According to r2SCAN, V_O with 2 added H near the a-HfO2/a-In2O3 interface (5.4 Å into the a-HfO2 from interface 1) (remark: one site in one model; shallow levels aren't counted; the passivant doesn't stay bonded at the defect; a nearby site is lower; a lower state of another sort isn't counted) has a stable charge state across the a-In2O3 band gap of 4 e.